{"formula": "ilmenite NiTiO3", "sg": "R-3", "case": "(0001) surface, 18.1 Å film", "xc": "SevenNet-l3i5 (machine-learned potential)", "γ_surf [J/m^2]": 1.7}
{"formula": "Mo3 N4 W1", "sg": "P-6m2", "case": "H_i×, 32-atom cell", "xc": "vdW-DF-C09", "density of states within about 0.4 eV of the Fermi energy [states/eV per atom]": 0.401}
{"formula": "TiSi", "sg": "Cmmm", "case": "under +1.2% of biaxial strain in the (100) plane", "xc": "PBE", "density of states within about 0.4 eV of the Fermi energy [states/eV per atom]": 0.583}
{"formula": "Ge1 Ru1 Sc1 (10-10) surface", "sg": "P-62m", "case": "5.9 Å film", "xc": "r2SCAN", "density of states within about 0.2 eV of the Fermi energy [states/eV per atom]": 0.750}
{"formula": "B1 Co2 (101) surface", "sg": "I4/mcm", "case": "6.4 Å film", "xc": "PBEsol", "work function [eV]": 4.8}
{"formula": "Cd1 Mg1 Se2 (11-20) surface", "sg": "P3m1", "case": "4.3 Å film", "xc": "PBE", "γ_surf [J/m^2]": 0.3}
{"formula": "MnP-type NiSi (100) surface", "case": "7.7 Å film", "xc": "LDA", "density of states within about 0.2 eV of the Fermi energy [states/eV per atom]": 0.581}
{"formula": "Mo2 Si10 W3", "sg": "Fmmm", "xc": "MACE-MPA-0 (machine-learned potential)", "bulk modulus B [GPa]": 284}